Compound  Symmetry  System  Theory  Remark  Result
hexagonal La2O3  P-3m1  Fe_La, charge +2, spin 7/2, about Cs symmetry, nucleus: La with 7 O at 2.34 to 2.72 Å, 3.41 Å from the atom with the most spin, mean of 2 alike  HSE06  -  net spin on the atom (in its Voronoi cell) 0.000 electrons; net p spin on the atom (in its PAW sphere) 0.001 electrons; net d spin on the atom (in its PAW sphere) -0.001 electrons
the reaction Al(CH3CH(CH2)CH3)2Cl* → Al(CH3CH(CH2)CH3)Cl* + CH3CH(CH2)CH3* on Al/Cu-terminated η2-CuAl(001) (axes b < c < a)  -  -  optB88-vdW//rev-vdW-DF2  the same calculation in rev-vdW-DF2 missed its lab check; no saddle was found on the path  energy of the proposed path's top above the adsorbed reactant 0.17 eV; energy of the proposed path's top relative to the gas-phase reactant -1.96 eV
splitting of surface-bound HCOOH into surface-bound COOH and H on the ruthenium (10-15) surface already carrying 1.8 ethylcyclopentadienyl ligands per square nanometer  -  periodic surface cell of 1.69 square nanometres  r2SCAN+rVV10//rev-vdW-DF2  the same calculation in rev-vdW-DF2 missed its lab check on clean surfaces' barriers; any barrier to entering the layer is left out; the saddle is mainly another motion than the bond's breaking  energy of the transition state relative to the gas-phase reactant -1.39 eV
InGaZnO4  P2/m  O_i-Al_Zn complex, ordered cations, spin moment of 0 μB in the +1 charge state and 1 μB in the 0 charge state, with the +1 state in a metastable geometry  HSE06  a lower electronic state was found; one charge is never the lowest (negative U); one vibration describes it poorly; such barriers missed their lab check, and real ones can be far lower  classical capture barrier from the configuration-coordinate curves (hole capture at charge 0) 0.09 eV
gaseous CoCp(CO)  -  name: carbonyl(cyclopentadienyl)cobalt  binary-encounter-Bethe (BEB) theory on Hartree-Fock orbitals with an ωB97M-V threshold  not checked against measurements  total electron-impact ionization cross section at 8 eV 0.0685 Å²; total electron-impact ionization cross section at 10 eV 0.565 Å²; total electron-impact ionization cross section at 12 eV 1.43 Å²; total electron-impact ionization cross section at 15 eV 2.62 Å²
gaseous Ga(CH3O)2F  -  -  ωB97X-D3(BJ)  -  dipole moment 0.44 D
an O vacancy with added F near the interface of monoclinic HfO2(001) on amorphous SiO2  -  0.5 Å into the monoclinic HfO2 from interface 2  TASK  one site in one model; includes a wider rearrangement of the stack; the same calculation in HSE06 missed its lab check  transition level above valence band of monoclinic HfO2 (+1/-1) 3.65 eV; transition level above valence band of monoclinic HfO2 (-1/-2) 4.96 eV
amorphous gallium zinc oxide with an atomic Ga:Zn ratio of 1:5  -  Zn atom (with a share of the trapped electrons; neighbours O at 1.95, 1.97 and 2.06 Å; nearest metal Zn at 2.52 Å; 4.14 Å from the defect) at interstitial H (charge -1; as a hydroxyl; nearest metals Zn at 2.3 Å, Zn at 2.4 Å, Zn at 2.6 Å, Ga at 2.6 Å and Zn at 2.6 Å)  HSE06 ΔSCF on r2SCAN geometries  not checked against measurements; a learned potential made the glass; metals trap two of the electrons, and in HSE06 such forms are almost never as stable as charge +1; includes a lasting rearrangement of the glass; without the cell's charged background, about 0.2 eV higher per unit of positive charge  core-level Zn 2p binding-energy shift (relative to its element's mean in the defect-free film) 0.11 eV
amorphous gallium zinc oxide with an atomic Ga:Zn ratio of 5:1  -  O atom (bonded to 2 Ga and 1 Zn; 3.65 Å from the defect) at interstitial H (charge -1; as H on metal; nearest metals Ga at 1.6 Å, Ga at 2.3 Å, Ga at 2.6 Å, Ga at 3.0 Å and Ga at 3.2 Å)  r2SCAN  such values missed their lab check; a learned potential made the glass; usually not the lowest form at this charge  quadrupole coupling C_Q of ¹⁷O -5.54 MHz; field-gradient asymmetry η 0.70
CuInP2Se6 monolayer, CuInP2S6 structure type  -  strain: +4% biaxial, structure: nonpolar, lattice: as in the polar phase  HSE06 on r2SCAN+rVV10 geometries  not checked against measurements  energy relative to the polar form 219.55 meV per 10-atom cell
unmodified RuAl (110) surface  -  ordered monolayer of the carboxylic acid C11H5F17O2 (R-COOH → RCOO* + ½ H2, R = 1H,1H,2H,2H-perfluorodecyl)  rev-vdW-DF2  not checked against measurements; r2SCAN+rVV10's magnetism here may be an artefact; a small difference, which magnifies errors  reaction energy per added molecule (on going from 2.28 to 2.66 per nm², negative if favourable) -2.6 eV; reaction energy per added molecule (on going from 2.66 to 3.19 per nm², negative if favourable) -1.6 eV
loss of one H atom from adsorbed NH2N to the Rh(100) surface, leaving NHN* and H*  -  -  harmonic transition-state theory on optB88-vdW//rev-vdW-DF2  the same calculation in rev-vdW-DF2 missed its lab check on barriers  log10 of the forward rate constant in s⁻¹ (200 °C) 5.0; log10 of the forward rate constant in s⁻¹ (300 °C) 6.2; log10 of the forward rate constant in s⁻¹ (400 °C) 7.0; log10 of the backward rate constant in s⁻¹ (300 °C, per site at unit coverages) 0.9